At the harmonic transition-state theory on optB88-vdW//rev-vdW-DF2 level, the reaction Ni(iPr-amd)* → Ni* + iPr-amd* on Ni/Si-terminated NiSi(010) (axes b < a < c) (iPr-amd: N,N'-diisopropylacetamidinate) (remark: the same calculation in rev-vdW-DF2 missed its lab check on barriers) shows a base-10 logarithm of the forward reaction rate constant in s⁻¹ at 200 °C of 3.7, a base-10 logarithm of the forward reaction rate constant in s⁻¹ at 300 °C of 5.3, a base-10 logarithm of the forward reaction rate constant in s⁻¹ at 400 °C of 6.4 and a log10 k_b (s⁻¹ per site, unit coverages) at 300 °C of 4.2.

According to DD-PBE0 on HSE06 geometries, Hg on the Si site in beta-N4Si3 (P63/m, No. 176) (charge +1, spin 3/2, about C1 symmetry, nucleus: Si with 4 N at 1.71 to 1.75 Å, 4.2 Å from the atom with the most spin, mean of 2 alike) (remark: the ground state is unsure) has an atomic spin population (Voronoi partitioning) of -0.003 electrons.

At the HSE06 level, a Si vacancy near the interface of SiO2 on Si0.5Ge0.5(001) strained to Si (0.6 Å into the amorphous SiO2 from interface 1, at a site bonded to 1 Ge + 2 O + 1 Si) (remark: one site in one model; its rebonding leaves an atom further out short of a bond) shows a total spin magnetization in charge state -1 of 1 Bohr magnetons, a shortest Si-Ge internuclear distance across the vacancy with the defect in charge state -1 of 2.43 angstrom and a largest Hirshfeld atomic magnetic moment, on Ge, in charge state -1 of 0.48 Bohr magnetons.

At the HSE06 level, Te on the O site in baddeleyite (O2Zr) (charge +1, spin 1/2, on the O site with 3 Zr at a mean 2.09 Å, about C1 symmetry, nucleus: O with 4 Zr at 2.09 to 2.38 Å, 2.87 Å from the atom with the most spin) (remark: this charge is never the stable one) shows a ¹⁷O isotropic hyperfine coupling constant of -8.62 MHz, a ¹⁷O anisotropic HFCC A_aniso (A∥ = A_iso + 2A_aniso) of -1.88 MHz, an electric quadrupole interaction constant eQV_zz/h of O-17 of -1.11 MHz, an asymmetry of the EFG tensor of 0.49, an atomic spin population (Voronoi partitioning) of 0.014 electrons and a N_s↑ − N_s↓ in the atom's PAW sphere of 0.001 electrons.

According to HSE06, Zn on the Al site complexed with Y on the Al site in sapphire (Al2O3) (charge +1, spin 1, about C1 symmetry, nucleus: Zn with 4 O at 1.87 to 2.05 Å, part of the defect, 2.51 Å from the atom with the most spin) (remark: the isotropic part lacks core polarization) has a ⁶⁷Zn isotropic hyperfine interaction A_iso of -11.6 MHz and a Zn-67 anisotropic HFCC A_dip (A∥ = A_iso + 2A_dip) of -0.80 MHz.

At the transition-state theory on rev-vdW-DF2//r2SCAN+rVV10 level, the etch step (*O)2SiF2 + HCl(g) + NH3(g) → (*O)SiClF2 + *OH + NH3(g) (HCl breaking the Si-O back bond, with NH3 as the proton's relay; once the site has reacted with 1 HF) on hydroxylated α-cristobalite SiO2(101) (4.9 OH/nm², single silanols) (1.63 nm² supercell) (remark: r2SCAN+rVV10 missed its lab check on barriers; a higher saddle may lie on the way; a proton is already shared or passed in the adsorbed state; the products lie above the transition state; the saddle covers only a later part of the step) shows a log10 of the forward rate constant (s⁻¹) at 25 °C, starting from the adsorbed reactant of -8.3, a log10 of the forward rate constant (s⁻¹) at 250 °C, starting from the adsorbed reactant of 0.7 and a log10 of the forward rate constant (s⁻¹) at 600 °C, starting from the adsorbed reactant of 5.5.

At the HSE06 level, C on the S site in stibnite S3Sb2 (Pnma, No. 62) (4c site, 3-fold coordinated by antimony, average site–Sb distance 2.72 Å) (remark: a further charge may be stable) shows a most positive thermodynamically stable charge state of 6 e and a q_min (lowest stable charge state) of -2 e.

At the r2SCAN with half a core hole level, an O atom (neighbours Ga at 1.80 Å (which has 4 O), In at 2.15 Å (6 O), In at 2.22 Å (6 O); 2.6 Å from the defect) at an O vacancy (charge 0; the missing O was bonded to 1 In, 2 Ga and 1 Zn; nearest metals Ga at 1.8 Å, In at 1.8 Å, Zn at 2.5 Å, Ga at 2.5 Å and Ga at 3.5 Å) in non-crystalline In–Ga–Zn oxide with [In]:[Ga]:[Zn] = 3:2:1 (remark: such values missed their lab check; a learned potential made the glass) shows a shift in the O K-edge absorption threshold with respect to the same atom without the defect of 0.24 eV and an O K-edge XAS centroid shift vs. the same atom in the defect-free structure of 0.00 eV.

At the r2SCAN level, a Zn atom (bonded to 4 O; 3.36 Å from the defect) at an O vacancy holding one H (charge +1; as H on metal; the missing O was bonded to 1 Ga and 2 Zn; nearest metals Ga at 1.8 Å, Zn at 1.9 Å, Zn at 2.6 Å, Zn at 3.4 Å and Ga at 3.4 Å) in amorphous ternary oxide containing gallium and zinc in a mole ratio of 1 to 2 (remark: not checked against measurements; a learned potential made the glass; without the cell's charged background, about 0.2 eV higher per unit of positive charge; with the core hole its sign may differ) shows an initial-state contribution to the Zn 1s binding energy shift from the average over Zn atoms in the defect-free film of -0.46 eV and an initial-state Zn 1s core-level shift (CLS) from the same atom's binding energy in the pristine structure of -0.05 eV.

According to r2SCAN+rVV10, layered hexagonal (held flat) Zn0.67Mg0.33O with Si on 2.08% of the cation sites and compensating vacancies on 2.08% of the cation sites (stress-free, one quasi-random Zn30Mg16SiO48 cell) has an effective coordination number of O of 4.4 and a mean bond distance of O to its bonded neighbours of 2.011 angstrom.

At the B3LYP-D4/C-PCM with no outer waters level, aqueous [Cd(H3SiO4)(OH)(H2O)4] (distorted octahedral, singlet, ligand bound by 1 O, protonated at O ×3; ligand, in any protonation state: silicate) shows an O–H bond length for the most positively charged H of 0.971 angstrom, a zero-point energy of 410.7 kJ mol⁻¹ and a Cd coordination number of 6.

At the r2SCAN level, In on Zr's site in HfZrO4 (Cmmm) shows an unpaired-spin count for q = +1 of 0.0.

At the RPBE on r2SCAN geometries level, substitutional Zn on the W site in amorphous W50Si20N30 (site-averaged) (remark: not checked against measurements; a learned potential made the glass; some hops differ from the host atom's; only 2 sites gave a value; sites were chosen for an easy hop of the host's atom) shows an attractive interaction energy with a neighbouring W vacancy (negative if repulsive) of 0.27 eV and an excess activation energy of vacancy-mediated hopping over W's own (hop barrier difference less vacancy binding) of -1.72 eV.

At the rev-vdW-DF2 level, the reaction Hf(HCl)(NH2)Cl* → Hf(NH2)Cl* + HCl* on Hf/N-terminated HfN(100) (remark: this method missed its lab check; freeing the products takes more than this barrier; a reactant or product has no intact minimum; further bonds break past the saddle) shows an intrinsic activation energy of the surface step, from the adsorbed reactant of 0.15 eV.

According to r2SCAN+rVV10, a Ga atom (in Cl2Ga; bonded to 2 Cl, and to Ta of the surface) of reacted GaCl3 (split into Cl2Ga (on Ta) and Cl (on Ta)) on clean (100) facet of the cubic polymorph of TaN (distorted structure) (adsorption density 0.65 nm⁻²) (remark: the thin slab distorts; the surface is metastable, as it has a lower form; other products may be lower) has a min. Ga-Cl bond distance of 2.52 angstrom, a length of the longest gallium–chlorine bond of 2.58 angstrom, a length of the Ga-Ta bond to the substrate of 2.78 angstrom and a z coordinate relative to the highest non-hydrogen atom of the slab without adsorbate of 1.9 angstrom.

According to r2SCAN-D4//ωB97X-D3(BJ), the gas-phase protolysis Nb(NH2)Cl4 + NH3 → Nb(NH2)2Cl3 + HCl (remark: the same calculation in ωB97M-V missed its lab check on transition metals' reaction enthalpies) has a molar reaction enthalpy Δ_rH at T = 298 K of 50.6 kJ mol⁻¹.

At the RPBE level, a substitutional chlorine impurity at the Σ5 (210)[001] symmetric tilt grain boundary in face-centered cubic copper (30-site bicrystal (narrowest width 3.6 Å, GBs 12 Å apart) with one Cl per 0.14 nm² of GB, stretched normal to the GB plane at 0 K with the lateral cell vectors frozen) (remark: not checked against measurements; a rearranged structure's, as it gave way in part first, so it may depend much on the loading steps; usually a few % past an instability) shows a σ_ideal (peak normal tensile stress) of 10.6 GPa.

According to r2SCAN, an O atom (bonded to 3 Ga; 2.78 Å from the defect) at an O vacancy with one H 2.2 Å away (charge -1; as H on metal; the missing O was bonded to 3 Ga; the metals nearest to the vacant site are Ga at 1.5 Å, Ga at 1.6 Å, Ga at 2.2 Å, In at 3.2 Å and Ga at 3.4 Å) in amorphous ternary oxide containing indium and gallium in a mole ratio of 1 to 5 (remark: not checked against measurements; a learned potential made the glass; metals trap two of the electrons, and in HSE06 such forms are almost never as stable as charge +1; without the cell's charged background, about 0.2 eV higher per unit of positive charge; with the core hole its sign may differ) has an initial-state contribution to the O 1s binding energy shift from the average over O atoms in the defect-free film of -0.19 eV and an initial-state O 1s core-level shift (CLS) from the same atom's binding energy in the pristine structure of -0.22 eV.

According to LDA, α-In2Se3-prototype monolayer AlInS2Se (top to bottom S-In-Se-Al-S) (polar AbBaC form in the polar form's cell, polar form meaning the one with the fourfold metal on the bottom side) (remark: not checked against measurements) has a total-energy difference E − E(polar) of -13.32 meV per 5-atom cell.

According to r2SCAN+rVV10, CoCp2 adsorbed on bare In0.5Ga0.5As(110) (molecularly adsorbed at 0.69 per nm²) (remark: this method missed its lab check; the alloy is an ordered stand-in) has an E_ads (negative for stable adsorption) of -1.05 eV.

According to HSE06, Cu on the Hf site in hafnon (HfO4Si) has a minimum Cu–O interatomic distance in charge state -3 of 2.18 angstrom and a Cu off-site displacement, q = -3 of 0.01 angstrom.

According to optB88-vdW//rev-vdW-DF2, SiF3N(CH3)2/ZrSi2(021) (c < a < b setting, Si-terminated) (remark: the same calculation in rev-vdW-DF2 missed its lab check) has an adsorption energy (negative values indicate binding) of -0.61 eV and a formation energy against CH4(g), NH3(g), SiH4(g), HF(g) and H2(g) of -3.39 eV.

At the HISS level, O_i at the a-SiO2/a-InGaZnO4 interface (model no. 2) (interface 2, 4.0 Å inside the a-InGaZnO4, the +1 charge state binding to 2 In and 1 Zn, the -2 state to 2 In and 1 Zn) (remark: one site in one model; the defect moves or rebonds away from this site; not converged with the cell's size; its depth differs with its charge; the same calculation in HSE06 missed its lab check) shows an effective correlation energy U_eff at charge state 0 of 1.03 eV and an effective correlation energy U_eff at charge state -1 of -0.66 eV.

At the ωB97X-D3(BJ) level, the gas-phase oxidative addition Pt(CH2CHCH2)2 + CH3CH2I → Pt(CH2CHCH2)2(C2H5)I shows a Hirshfeld stockholder charge of the first reactant's platinum atom of 0.27 e, a bond distance d(C–I) (reactant 2, reacting bond) of 2.13 angstrom, a Mayer bond order of the second reactant's reacting carbon–iodine bond of 1.03 and a Hirshfeld charge q(C) at the reaction centre of the second reactant of -0.08 e.

According to r2SCAN, the recoil ejection of Ti from the surface of TiN (100) (bare starting surface, added oxygen coverage 11.2 nm⁻²) (kick along the outward normal to Ti, 1 Ti-N and 4 Ti-O bonds to the surface, 0.42 Å below the highest atom, 0.71 nm² cell at 0 K) (remark: not checked against measurements; the free atom's calculated spin isn't the real one's) has an energy to remove a neutral Ti atom to infinity without relaxation of 18.56 eV.

According to binary-encounter-Bethe (BEB) theory on G0W0 levels//ωB97X-D3(BJ), gaseous SnMe3Br (name: bromotrimethyltin) (remark: not checked against measurements) has a total electron ionization cross section at 10 eV of 0.0165 Å², a total electron ionization cross section at 12 eV of 1.05 Å², a total electron ionization cross section at 15 eV of 3.34 Å², a total electron ionization cross section at 20 eV of 7.95 Å², a total electron ionization cross section at 30 eV of 13.8 Å² and a total electron ionization cross section at 50 eV of 17.9 Å².

According to rev-vdW-DF2, N_ad on TaSi2(10-12) (Si termination) (N adlayer at 4.9 at./nm² (5 at./cell), energetically preferred site of the most weakly held atom, rest of the layer still on the surface) has a lowest of the three N normal-mode frequencies in a rigid host of 394 cm^-1, a N local vibrational mode (LVM) frequency, middle of three, host frozen of 447 cm^-1 and a highest of the three N normal-mode frequencies in a rigid host of 659 cm^-1.

According to HSE06, interstitial C near the interface of Si4O5N2 on Si(001) (0.7 Å into the Si from interface 2, bonded to 1 H + 3 Si at charge +2, bonded to 3 Si at charge -2) (remark: one site in one model; includes a wider rearrangement of the stack; its rebonding leaves an atom further out short of a bond; not converged with the cell's size; this method missed its lab check) has an effective correlation energy U_eff at charge state -1 of 0.20 eV.

According to rev-vdW-DF2, B out-diffusion at the Si-terminated hexagonal MoSi2(10-11) surface (B_sub → B_ads at 1.4 atoms nm⁻², minimum-energy sites, subsurface site taken within the first 2.15 Å) (remark: not checked against measurements; not the effective barrier, as the route passes a lower minimum that would trap the atom) has an E_TS − E_IS without zero-point energy of 0.76 eV.

At the r2SCAN level, Pt at a substitutional site in Ge-I (minimum-energy configuration at every charge state) (remark: the spin is unsure) shows a relaxation volume of the defect with charge 0 of -1.2 Å^3, a lowest (most negative or least positive) strain derivative of the formation energy among defect orientations, (001) biaxial tension, q = 0 of -57 meV/%, an upper bound over defect orientations of the formation energy change per unit tensile biaxial strain in the (001) plane, defect charge 0 of 135 meV/%, a dE_f/dε for uniaxial stress ∥ [110] (ε > 0 in tension, q = 0, min. over orientations) of -28 meV/% and a rate of change of the formation energy with uniaxial-stress tensile strain along [110], q = 0, highest value over orientations of 66 meV/%.

At the PBEsol on HSE06 geometries level, a Cu interstitial complexed with N on the O site in monoclinic HfO2 (charge +1, spin 1/2, on the O site with 3 Hf at a mean 2.08 Å, about C1 symmetry, nucleus: Hf with 7 O at 2.04 to 2.23 Å and 1 Cu at 2.54 Å, 2.54 Å from the atom with the most spin) shows an atomic spin population (Voronoi partitioning) of -0.004 electrons.

At the HSE06 ΔSCF level, an added Al atom (bonded to 4 O at 1.74 to 1.85 Å; 1.3 Å into the orthorhombic Hf0.5Zr0.5O2 from the interface) at an O vacancy with 2 Al in place of Hf and Zr beside it (charge 0; 1.1 Å into the orthorhombic Hf0.5Zr0.5O2 from the interface) in a stack of Hf0.5Zr0.5O2 (orthorhombic, (100) orientation) on SiO2 (amorphous) (remark: atoms' shifts narrowly missed their lab check; one small model of the interface; the alloy is an ordered stand-in) shows a core-level Al 2p binding energy (from the valence band maximum of orthorhombic Hf0.5Zr0.5O2, calibrated to one measured line) of 71.38 eV.